interstitial O at the coincidence interface of IrAl(110) with Ta-terminated WC-type TaN(0001), interfacial solute density of one atom per 1.14 nm², 9:16 surface cells in coincidence at 5.9°, TaN side strained by -0.4% and -4.2% | RPBE (remark: the same calculation in r2SCAN missed its lab check; an idealized interface, with no sites tried inside the TaN; the conductor would break within itself first) | Rice-Wang change in the work of separation per solute atom (negative if embrittling) (solute on the IrAl fracture surface): -0.25 eV
Ti2N (space group P42/mnm), Rh migration by the vacancy mechanism, on Ti's site, paired with a vacancy of Ti, rich limits set by the pure elements or spontaneous vacancies, ignoring other compounds | DFT-r2SCAN (remark: this method missed its lab check; diffusion in real samples may be far faster) | activation energy of diffusion with equilibrium vacancies (Ti-rich): 5.62 eV | activation energy of diffusion with equilibrium vacancies (N-rich): 3.42 eV
antipolar Pbca Hf0.5Zr0.5O2 (211) slab in vacuum (5 cation layers), layered order with alternate Hf and Zr planes, 10.0 × 5.2 × 5.1 Å reference cell for indices, +1.5% biaxial lattice strain, no surface passivation | r2SCAN+rVV10 (remark: not checked against measurements; it may have no barrier to the lower form; only metastable) | mean bond length in cation layer 1 (counted from the face with the higher vacuum level): 2.123 Å | mean bond length in cation layer 2 (counted from the face with the higher vacuum level): 2.150 Å | mean bond length in cation layer 3 (counted from the face with the higher vacuum level): 2.151 Å | mean bond length in cation layer 4 (counted from the face with the higher vacuum level): 2.150 Å | mean bond length in cation layer 5 (counted from the face with the higher vacuum level): 2.123 Å
aqueous oxidation of the Si-Si bond of SiF3-SiH2PH2 (a cluster model of phosphorus-doped silicon) by H2O2, with 3 extra water molecules treated explicitly, 1 mol L⁻¹ etchant, oxidation via a multistep mechanism | r2SCAN-D4/SMD//B3LYP-D4 (remark: this method missed its lab check) | Gibbs energy barrier at 25 °C (largest rise from the reactants or any minimum reached first): 31.6 kJ/mol | log10 of the Eyring rate per bond in s⁻¹ (25 °C, 1 mol/L of etchant): 7.3
non-crystalline In-Zn oxide of metal composition In:Zn = 1:2, In atom (bonded to 5 O; 2.29 Å from the defect) at an O vacancy (charge 0; the missing O was bonded to 2 In and 2 Zn; nearest metals Zn at 2.1 Å, Zn at 2.2 Å, In at 2.3 Å, In at 2.6 Å and Zn at 3.3 Å) | DFT-r2SCAN (remark: not checked against measurements; a learned potential made the glass; with the core hole its sign may differ) | initial-state In 1s binding-energy shift (relative to its element's mean in the defect-free film): 0.11 eV | initial-state In 1s binding-energy shift (relative to the same atom without the defect): 0.17 eV
a-In–Ga–Zn–O with cation ratio In:Ga:Zn = 1:3:6, Ga atom (with a share of the trapped electrons; neighbours O at 1.88, 1.94, 1.98 and 2.15 Å; nearest metal In at 2.59 Å; 2.0 Å from the defect) at an O vacancy holding one H (charge -1; as H on metal; the missing O was bonded to 1 In, 1 Ga and 2 Zn; nearest metals Zn at 1.9 Å, Zn at 2.0 Å, Ga at 2.0 Å, In at 2.2 Å and Zn at 2.8 Å) | HSE06 on r2SCAN geometries (remark: such values missed their lab check; a learned potential made the glass; it may ionize in a larger cell; metals trap two of the electrons, and in HSE06 such forms are almost never as stable as charge +1) | quadrupole coupling C_Q of ⁷¹Ga: -11.5 MHz | field-gradient asymmetry η: 0.52
β-Si3N4(10-10) with 4.5 × 10¹⁴ NH2/cm² and 4.5 × 10¹⁴ NH/cm², etch step (*N)3Si(NH2) + HF(g) + NH3(g) → (*N)3SiF + NH3(g) + NH3(g) (HF replacing NH2, with NH3 as the proton's relay), 1.32 nm² supercell | rev-vdW-DF2//r2SCAN+rVV10 (remark: not checked against measurements; a proton is already shared or passed in the adsorbed state) | co-adsorption energy of both molecules before reaction (negative if bound): -1.42 eV
wurtzite ZnO (space group P63mc), Ag on Zn's site next to Li on Zn's site, charge -1, spin 1/2, about Cs symmetry, nucleus: O with 3 Zn at 1.94 to 1.95 Å and 1 Ag at 2.31 Å, 2.31 Å from the atom with the most spin, mean of 2 alike | r2SCAN on HSE06 geometries | net spin on the atom (in its Voronoi cell): 0.084 electrons
N(ads) on bare InAs(110), atomic adsorption, 0.64 adsorbates per nm² | HSE06-D3//r2SCAN+rVV10 (remark: the same calculation in r2SCAN+rVV10 missed its lab check; a bond of the surface opens) | adsorption energy (negative if bound): -2.64 eV | adsorption energy (against half a free N2 molecule): 2.26 eV
As dangling bond (backed by two Ga and one In) with S in place of the As near the interface of Al2O3 on In0.5Ga0.5As(110), 0.6 Å into In0.5Ga0.5As from interface 1 (top (110) face of In0.5Ga0.5As, in contact with Al2O3) | DFT-HSE06 (remark: one site in one model; the defect moves or rebonds away from this site; not checked against measurements) | passivation reaction energy (negative if exothermic) exchanging atoms with orthorhombic S8 and grey As (Fermi level at mid-gap of In0.5Ga0.5As): -0.72 eV
clean Ge(111)-2×2 with adatoms, neutral N atom on Ge's site, 1.66 nm² cell | HSE06-D3(BJ)//r2SCAN+rVV10 (remark: r2SCAN+rVV10 missed its lab check; may include the trapping of the dopant's carrier) | segregation energy from the sixth atomic layer to the top atomic layer (a threefold site) (negative if favourable): -1.73 eV | segregation energy from the sixth atomic layer to the third atomic layer (negative if favourable): -0.91 eV
amorphous In-Ga-Zn oxide (In:Ga:Zn = 1:4:1), O atom (neighbours Ga at 1.85 Å (which has 4 O), In at 2.06 Å (4 O), Zn at 2.06 Å (4 O); 3.37 Å from the defect) at an O vacancy (charge +2; the missing O was bonded to 1 In, 1 Ga and 1 Zn; nearest metals Ga at 2.0 Å, Zn at 2.3 Å, In at 2.8 Å, Ga at 3.1 Å and Zn at 3.1 Å), 1 eV broadening, energy scale calibrated to ZnO's measured peak | LAK with a full core hole on r2SCAN geometries (remark: such values missed their lab check; a learned potential made the glass; includes a lasting rearrangement of the glass) | onset of the O K-edge absorption (where the cross-section reaches 0.25 Mb): 531.45 eV | centroid of the O K-edge absorption (over 528 to 548 eV): 538.32 eV | peak energy of the O K-edge absorption (1st of 3 peaks): 534.1 eV | peak energy of the O K-edge absorption (2nd of 3 peaks): 536.6 eV | peak energy of the O K-edge absorption (3rd of 3 peaks): 542.1 eV
non-crystalline Ga-Zn oxide of metal composition Ga:Zn = 1:2, O atom (bonded to 3 Zn; 3.06 Å from the defect) at an O vacancy holding one H (charge -1; as H on metal; the missing O was bonded to 1 Ga and 3 Zn; nearest metals Zn at 1.3 Å, Ga at 1.7 Å, Zn at 2.0 Å, Zn at 2.1 Å and Zn at 3.2 Å) | HSE06 on r2SCAN geometries (remark: such values missed their lab check; a learned potential made the glass; it may ionize in a larger cell; metals trap two of the electrons, and in HSE06 such forms are almost never as stable as charge +1) | quadrupole coupling C_Q of ¹⁷O: 3.50 MHz
a-GeSe, one H2O molecule, in the limiting constriction of one cell, whose centre lies 2.62 Å from the nearest atom of the undistorted network, shortest contact 2.33 Å for H···Se | r2SCAN+rVV10 (remark: not checked against measurements; a learned potential made the glass) | barrier to permeation (highest point of the easiest path through the glass, relative to the free gas): 0.03 eV | barrier to diffusion (highest point of the easiest path through the glass, relative to the lowest site): 0.70 eV | zero-point correction to the barrier to permeation: 0.06 eV
perovskite BaTiO3 with 2 Gd substituting for Ba and 1 Ba vacancy per 8 formula units, lowest-energy arrangement identified, zero stress, space group P4mm | DD-PBE0 on r2SCAN+rVV10 geometries (remark: not checked against measurements; functionals give different forms of the perovskite cell; 4f levels left out) | calculated band gap: 3.6 eV
yttrium adatom on iridium (100) | r2SCAN+rVV10 | distance to the nearest Ir atom (at its lowest site): 2.79 Å | height above the clean surface's outermost atom (at its lowest site): 2.04 Å | Bader charge (at its lowest site): 1.65 e | magnitude of its Hirshfeld spin moment (at its lowest site): 0.00 μB
Si-doped polar orthorhombic Hf0.25Zr0.75O2 (Pca2₁) with Si on 6.25% of cation sites, fully relaxed, single Zr23Hf7Si2O64 SQS | DFT-HSE06 (remark: not checked against measurements; the polar phase is strongly distorted; a more distorted form of the stress-free polar phase is lower) | mean optical permittivity: 4.53
a-Al2O3/a-InGa3Zn2O8 stack, O atom (bonded to 1 Al at 1.77 Å, 1 Zn at 1.94 Å and 1 In at 2.14 Å; 2.5 Å from the defect's centre; 1.8 Å into the amorphous InGa3Zn2O8 from the interface) at N on O's site with added H (charge 0; 1.0 Å into the amorphous InGa3Zn2O8 from the interface) in a stack | HSE06 ΔSCF (remark: atoms' shifts narrowly missed their lab check; one small model of the interface) | core-level O 1s binding-energy shift (relative to the mean line inside the amorphous InGa3Zn2O8 without the defect): -0.68 eV
monoclinic HfO2, La_Hf-C_O complex, O sublattice position coordinated by 3 Hf atoms, mean separation 2.08 Å, total spin magnetization 2 μB (charge state +1), 1 μB (charge state 0), metastable state of the 0 defect | DFT-HSE06 (remark: it has rearranged away from the named sites; one charge is never the lowest (negative U); such energies were too low in their lab check) | vertical emission energy if radiative (electron capture at charge +1): 1.58 eV | vertical photoionization energy (electron release from charge 0): 3.91 eV
pristine Si0.5Ge0.5(100) with buckled dimers in a p(2×2) arrangement, surface Si atom (bonded to 2 Si and Ge, and to C of the adsorbate; 0.7 Å below the adsorbate-free surface's top heavy atom) beside reacted Mo(CO)6 (split into C5MoO5 (on Ge and Si) and CO (on Si)), adsorbate coverage of 0.82 per nm² | r2SCAN on r2SCAN+rVV10 geometries (remark: one random arrangement of the alloy; other products may be lower) | Bader charge of Si (ground state): 0.30 e | Bader charge of Si (with the core hole, counting its charge): -0.26 e
intact Si–O bond close to the interface of SiO2 on Si0.5Ge0.5(001) strained to the Si lattice, 0.8 Å into the amorphous SiO2 from interface 1, total charge 0, reaction: among the atoms of Si-O + H2O, a step that breaks O-H and forms Si-O, Si-O and O-H | DFT-r2SCAN (remark: one path at one site in one model; not checked against measurements) | reaction energy (final less initial state): 1.35 eV
non-crystalline In-Zn oxide of metal composition In:Zn = 1:1, O atom (of a hydroxyl; neighbours Zn at 2.13 Å (which has 4 O), In at 2.24 Å (6 O), In at 2.40 Å (5 O); H at 0.990 Å; 0.99 Å from the defect) at interstitial H (charge +1; as a hydroxyl; nearest metals Zn at 2.2 Å, In at 2.6 Å, In at 2.7 Å, In at 2.7 Å and In at 2.9 Å) | DFT-r2SCAN (remark: not checked against measurements; a learned potential made the glass; without the cell's charged background, about 0.2 eV higher per unit of positive charge; with the core hole its sign may differ) | initial-state O 1s binding-energy shift (relative to its element's mean in the defect-free film): 0.65 eV | initial-state O 1s binding-energy shift (relative to the same atom without the defect): 0.79 eV
GaP, I_P | DFT-r2SCAN | unpaired electrons (charge +2): 0.0 | unpaired electrons (charge +1): 1 | unpaired electrons (charge 0): 0.0 | local moment on the I atom (charge +1, in its PAW sphere): 0.01 μB
a-In–Ga–Zn–O with cation ratio In:Ga:Zn = 3:2:1, 14 non-hydroxyl O atoms (those within 4 Å of the defect) at interstitial H (charge +1; as a hydroxyl; nearest metals Ga at 2.4 Å, In at 2.6 Å, Ga at 2.7 Å, Ga at 3.1 Å and Ga at 3.2 Å) | DFT-r2SCAN (remark: not checked against measurements; a learned potential made the glass; includes a lasting rearrangement of the glass; without the cell's charged background, about 0.2 eV higher per unit of positive charge) | mean initial-state O 1s binding-energy shift (relative to the same atoms without the defect): 0.09 eV
non-crystalline In-Ga oxide of metal composition In:Ga = 1:5, O atom (neighbours Ga at 1.86 Å (which has 4 O), Ga at 1.90 Å (4 O), In at 2.09 Å (5 O); 2.36 Å from the defect) at an O vacancy holding one H (charge +1; as H on metal; the missing O was bonded to 1 In and 2 Ga; nearest metals Ga at 1.7 Å, In at 2.1 Å, Ga at 2.3 Å, Ga at 3.2 Å and Ga at 3.4 Å) | LAK ΔSCF on r2SCAN geometries (remark: not checked against measurements; a learned potential made the glass; without the cell's charged background, about 0.2 eV higher per unit of positive charge) | core-level O 1s binding-energy shift (relative to its element's mean in the defect-free film): 0.61 eV
aqueous-phase reaction of the HF2⁻ anion with the cyclic silicon nitride cluster SiF2NH(SiH2NH)3 that breaks the Si–N bond of SiF2-NH, 3 added explicit waters, c(etchant) = 1 mol/L, along the associative path | PBE0-D3(BJ)/SMD//B3LYP-D4 (remark: this method missed its lab check; ωB97M-V's Si-N barriers are far below those from measured etch rates) | Gibbs energy barrier at 25 °C (largest rise from the reactants or any minimum reached first): 38.4 kJ/mol | log10 of the Eyring rate per bond in s⁻¹ (25 °C, 1 mol/L of etchant): 6.1
SiO2(101) surface (α-cristobalite) bearing 4.9 OH/nm² as single silanols, reaction O-SiHMe(OEt)* + O3 → O-SiMe(OEt)(OOOH)* (oxidant's insertion; following O-H* + SiHMe(OEt)2 → O-SiHMe(OEt)* + EtOH; the grafted Si is bonded to one O of the surface), surface cell area 1.63 nm² | transition-state theory on HSE06-D3(BJ)//r2SCAN+rVV10 (remark: not checked against measurements; one determinant describes ozone poorly) | log10 of the rate of crossing the barrier in s⁻¹ (from the gas at 1 Torr, per free site, 100 °C): -0.6 | log10 of the rate of crossing the barrier in s⁻¹ (from the gas at 1 Torr, per free site, 200 °C): -0.1 | log10 of the rate of crossing the barrier in s⁻¹ (from the gas at 1 Torr, per free site, 300 °C): 0.3 | log10 of the rate of crossing the barrier in s⁻¹ (from the gas at 1 Torr, per free site, 400 °C): 0.6 | log10 of the rate constant of crossing the barrier in s⁻¹ (from the adsorbed state, 100 °C): 7.6 | log10 of the rate constant of crossing the barrier in s⁻¹ (from the adsorbed state, 200 °C): 8.5
HfF4(100), ligand transfer F* + SiCl4 → Cl* + SiFCl3, which hands Cl to a top Hf atom (originally bonded to 6 F; already with 1 Cl in place of as many F), 1.52 nm² cell | r2SCAN+rVV10 | zero-point correction to the activation barrier (from the adsorbed state): 0.00 eV | zero-point correction to the transition-state energy (relative to the separated reactants): 0.02 eV | zero-point correction to the adsorption energy before reaction: 0.03 eV | zero-point correction to the reaction energy (from the separated reactants to the separated products): 0.02 eV
W2N (space group I41/amd), Si on W's site | DFT-r2SCAN (remark: not checked against measurements; the host's order may not be its lowest; the ideal crystal is unstable in this method) | solution energy (against bulk Si and bulk W): 0.44 eV
SrIrO3(001)/wz-GaN(0001)/SrIrO3(001) heterostructure in short circuit with IrO2 electrode termination at both interfaces, single domain, 8 cation planes thick, cubic perovskite SrIrO3 strained to the film's lattice | LDA on r2SCAN+rVV10 geometries (remark: the same calculation in r2SCAN+rVV10 missed its lab check; an electrode reconstructed; an interface reacted; sensitive to spin; includes any change in the interface's bonding) | change in the electron barrier on polarization switching (pointing away from the electrode minus toward it): 0.18 eV
AlN(10-10) with one OH adsorbed at each top-layer Al site and one H at each top-layer N site, surface O atom (bonded to H and Al, and to Ti of the adsorbate; donating an H bond to O; level with the adsorbate-free surface's top heavy atom; one of 2 alike) beside intact adsorbed TiCl4, adsorbate coverage of 1.08 per nm² | PBEsol ΔSCF on r2SCAN+rVV10 geometries (remark: its lab check passed, but had no case like this; the surface is metastable, as it has a lower form) | core-level O 1s binding energy (from the vacuum level of the adsorbate-free surface, calibrated to one measured line): 536.80 eV
reaction MoH2Cp2* → MoHCp2* + H* on Mo(110) precovered with 4.6 NH per nm², 1.75 nm² surface supercell | rev-vdW-DF2 | magnitude of the transition state's imaginary frequency (rigid slab): 203 cm-1